compound & case & functional & remark & result \\
\hline
P63/mmc C(0001) on Pa-3 CuS2(100) & - & r2SCAN+rVV10 & - & ideal work of separation 0.34 J/m2; minimum distance across the interface d$_{min}$ 3.27 Å; ΔΦ (C relative to CuS$_2$) -1.26 eV \\
LaMg$_2$(111) on top of Ca$_2$Pt$_3$O$_8$(0001) & - & r2SCAN+rVV10 & - & minimum distance across the interface d$_{min}$ 1.98 Å \\
BP(110) on top of KNiF$_3$(110) & - & r2SCAN+rVV10 & - & ideal work of separation 1.37 J/m2; minimum distance across the interface d$_{min}$ 1.49 Å; potential step due to the interface dipole 1.00 eV \\
interface of Ga$_{0.3125}$Al$_{0.6875}$N with Ga$_{0.5}$Al$_{0.5}$N grown on GaN(0001) & - & HSE06 + spin-orbit coupling & this method failed a lab check: barrier for holes & E$_v$(Ga0.3125Al0.6875N) - E$_v$(Ga0.5Al0.5N) -0.080 eV \\
interface of Ge$_{0.53125}$Si$_{0.46875}$ with Ge$_{0.375}$Si$_{0.625}$ grown on Si$_{0.75}$Ge$_{0.25}$(110) & - & HSE06 + spin-orbit coupling & - & E$_c$(Ge0.375Si0.625) - E$_c$(Ge0.53125Si0.46875) -0.052 eV; E$_v$(Ge0.53125Si0.46875) - E$_v$(Ge0.375Si0.625) 0.165 eV; theoretical energy gap of Ge0.53125Si0.46875 0.836 eV; theoretical energy gap of Ge0.375Si0.625 0.949 eV \\
fcc Co(100) contact on ZnAs$_2$(100) & - & r2SCAN+rVV10 with HSE06 band edges & this method failed a lab check: a barrier's change between two metals on one substrate & Φ$_{Bn}$ 0.87 eV; Φ$_{Bp}$ 0.01 eV \\
monolayer TiS3 on As(0001) & - & r2SCAN+rVV10 with HSE06 band edges & this method failed a lab check: a barrier's change between two contacts, against spectra & Φ$_{Bn}$ 0.33 eV; Φ$_{Bp}$ 0.786 eV \\
C49-TiSi$_2$(010)//Si$_{0.5}$Ge$_{0.5}$(001) interface, B on Ge/Si site & at a coverage of 1.62 × 10¹⁴ atoms cm⁻² & DFT (r2SCAN) & another sort of site lies lower; the reference site may not be converged; an idealized interface; this method failed its lab check & segregation energy from bulk Si$_{0.5}$Ge$_{0.5}$ -0.37 eV; ΔE$_{seg}$ from C49-TiSi$_2$ 0.40 eV; dopant partitioning energy, C49-TiSi$_2$ relative to Si$_{0.5}$Ge$_{0.5}$ -0.77 eV \\
YGa$_6$/GaAs(100) interface & - & r2SCAN with HSE06 band edges & this method failed its lab check & Φ$_{Bn}$ 0.24 eV; Φ$_{Bp}$ 0.98 eV \\
C$_{49}$-TiSi$_2$/Si(100) interface, with Al segregated at the interface & - & r2SCAN with HSE06 band edges & this method failed its lab check & Φ$_{Bn}$ 0.70 eV; Φ$_{Bp}$ 0.42 eV \\
fluorite-type CaF$_2$(111)–Pt(001) interface & - & r2SCAN+rVV10 with HSE06 band edges & - & Φ$_{Bn}$ 4.79 eV \\
Cu$_3$Au(110) on top of Gd$_2$O$_3$(110) & - & r2SCAN+rVV10 & - & minimum distance across the interface d$_{min}$ 1.92 Å; potential step due to the interface dipole 2.22 eV \\
Hf$_2$Ge(211) on top of MgO(100) & - & r2SCAN+rVV10 & this method failed a lab check: work of separation & ideal work of separation 1.06 J/m2 \\
GaAs0.625P0.375/In0.0625Al0.9375P on In0.0625Al0.9375P(001) & - & HSE06 + spin-orbit coupling & - & E$_c$(In$_{0.0625}$Al$_{0.9375}$P) - E$_c$(GaAs$_{0.625}$P$_{0.375}$) -0.570 eV; E$_v$(GaAs$_{0.625}$P$_{0.375}$) - E$_v$(In$_{0.0625}$Al$_{0.9375}$P) 0.968 eV; theoretical energy gap of GaAs$_{0.625}$P$_{0.375}$ 1.830 eV; theoretical energy gap of In$_{0.0625}$Al$_{0.9375}$P 2.228 eV \\
MnP-type NiGe(011)–CuAu(101) interface & - & r2SCAN+rVV10 & - & ideal work of separation 2.14 J/m2; W$_{ad}$ (capped at 2γ_metal) 2.14 J/m2; separation between the metal and substrate slabs 1.84 Å \\
Al$_2$O$_3$(11−20) (corundum type)–Bi(0001) interface & - & r2SCAN+rVV10 & this method failed a lab check: a work of adhesion's change between two substrates & ideal work of separation 0.34 J/m2; W$_{ad}$ (capped at 2γ_metal) 0.34 J/m2; contact angle 84 deg \\
tetragonal GeO$_2$(100) on top of CdTe(110) & - & r2SCAN+rVV10 & - & ideal work of separation 0.33 J/m2; minimum distance across the interface d$_{min}$ 2.47 Å; potential step due to the interface dipole 0.53 eV \\
ScPd$_3$(100) on top of InGaN$_2$(100) [wurtzite (11-20)] & - & r2SCAN+rVV10 & - & minimum distance across the interface d$_{min}$ 2.03 Å; potential step due to the interface dipole -0.22 eV \\
interface of In$_{0.4375}$Al$_{0.25}$Ga$_{0.3125}$As$_{0.4375}$Sb$_{0.5625}$ with GaSb grown on GaSb(001) & - & HSE06 + spin-orbit coupling & - & E$_c$(GaSb) - E$_c$(In$_{0.4375}$Al$_{0.25}$Ga$_{0.3125}$As$_{0.4375}$Sb$_{0.5625}$) 0.242 eV; E$_v$(In$_{0.4375}$Al$_{0.25}$Ga$_{0.3125}$As$_{0.4375}$Sb$_{0.5625}$) - E$_v$(GaSb) -0.314 eV; theoretical energy gap of In$_{0.4375}$Al$_{0.25}$Ga$_{0.3125}$As$_{0.4375}$Sb$_{0.5625}$ 0.661 eV; theoretical energy gap of GaSb 0.589 eV \\
I4/mmm La2BiO2(101) on R-3c InF3(01-12) & - & r2SCAN+rVV10 with HSE06 band edges & this method failed a lab check: a barrier's change between two metals on one substrate & Φ$_{Bn}$ -0.07 eV; Φ$_{Bp}$ 6.51 eV \\
Ni/AlN(0001) interface & - & r2SCAN with HSE06 band edges & this method failed its lab check & Φ$_{Bn}$ 3.09 eV; Φ$_{Bp}$ 2.51 eV \\
SnS$_2$/WTeS van der Waals heterostructure & - & r2SCAN+rVV10 & - & binding energy E$_b$ 14.98 meV/Å²; separation between the two sheets 3.413 Å; interface dipole barrier 0.003 eV \\
Y/Ge(111) interface & - & r2SCAN with HSE06 band edges & - & Φ$_{Bn}$ 0.23 eV; Φ$_{Bp}$ 0.42 eV \\
interface between a-Nb$_{0.8}$Zr$_{0.2}$O$_{2.4}$ and GaN & - & r2SCAN with hybrid band edges & a learned potential made the glass; this method failed a lab check: barrier for electrons & conduction band offset (Nb$_{0.8}$Zr$_{0.2}$O$_{2.4}$ relative to GaN) 0.879 eV \\